- Co₂MoGa (space group P4/mmm, no. 123): r²SCAN + spin-orbit coupling magnetocrystalline anisotropy energy per unit volume 0.30 MJ/m³, magnetocrystalline anisotropy (MCA) 0.047 meV per magnetic atom
- amorphous Si3N4, N vacancy, mean over sites: HSE06 (remark: this method missed its lab check in oxides; a learned potential made the glass) vertical transition level (-1 → 0) relative to the valence band maximum 1.26 eV, E_CBM − ε_vert(-1→0) 2.96 eV
- CaAu₅In₂ (space group Immm, no. 71): r²SCAN principal EFG component V_zz at the In site -11.1 ×10²¹ V/m²
- CuIn₂PSe₂ (space group I4̄m2, no. 119): HSE06 + spin-orbit coupling S_undoped(600 K) with DOS scattering -624 μV/K, S_undoped(900 K) with DOS scattering -402 μV/K
- V2CuAu (space group P4mm): r²SCAN absolute value of eQV_zz/h at the gold nucleus 187 MHz, highest ν_NQR(Au) 93.5 MHz
- Ca₅Pt (space group Pnma, no. 62): r²SCAN principal EFG component V_zz at the Pt site -8.78 ×10²¹ V/m², asymmetry parameter η of the Pt EFG tensor 0.93
- Zr₆MnCu (space group I4/mmm, no. 139): r²SCAN + spin-orbit coupling magnetocrystalline anisotropy energy per unit volume 0.17 MJ/m³, magnetocrystalline anisotropy (MCA) 0.17 meV per magnetic atom
- Bi(0001) deposited on anti-anatase-structured Mo₂N(001): r²SCAN+rVV10 W_ad (capped at 2γ_metal) 0.46 J/m2
- SrYAgSe₃ (space group Cmcm, no. 63): HSE06 + spin-orbit coupling intrinsic electrical conductivity in the a direction divided by the relaxation time at 900 K 1.8e-05 ×10¹⁸ per Ω m s, intrinsic electrical conductivity in the b direction divided by the relaxation time at 900 K 7.9e-06 ×10¹⁸ per Ω m s, intrinsic c-axis conductivity normalised by the relaxation time τ at 900 K 9.2e-06 ×10¹⁸ per Ω m s
- Mo₂SbO₈ (space group C2/m, no. 12): r²SCAN+U+rVV10 calculated direct band gap 0.54 eV, calculated band gap with SOC 0.37 eV
- cubic Si(111)/orthorhombic OsSb₂(010) junction: r²SCAN+rVV10 work of separation W_sep 1.90 J/m2, interface dipole -0.18 eV
- La2Ir2AsPO2 (space group P4mm): r²SCAN principal EFG component V_zz at the Ir site -4.76 ×10²¹ V/m², asymmetry parameter η of the Ir EFG tensor 0.06, absolute value of eQV_zz/h at the iridium nucleus 94.0 MHz, highest ν_NQR(Ir) 47.0 MHz
- BaSr₄Te₅ (space group I4/mmm, no. 139), holes: HSE06 + spin-orbit coupling Seebeck coefficient at 900 K and a carrier concentration of 1e+18 cm⁻³ 610 μV/K, Seebeck coefficient at 900 K and a carrier concentration of 1e+19 cm⁻³ 412 μV/K, Seebeck coefficient at 900 K and a carrier concentration of 1e+20 cm⁻³ 222 μV/K, Seebeck coefficient at 900 K and a carrier concentration of 1e+21 cm⁻³ 82 μV/K
- InHf2(PO4)3 (space group R-3c), at 300 K: r²SCAN heat-capacity-weighted anharmonic linewidth (% of frequency) 4.8
- InAlAs₂(110) contacted by Zr: r²SCAN γ_int -1.25 J/m2
- Er (space group P63/mmc): HSE06 unit-cell edge length a 3.576 Å, lattice parameter c 5.756 Å [lab value: a = 3.56, c = 5.596 Å (hcp, 293 K, X-ray diffraction)]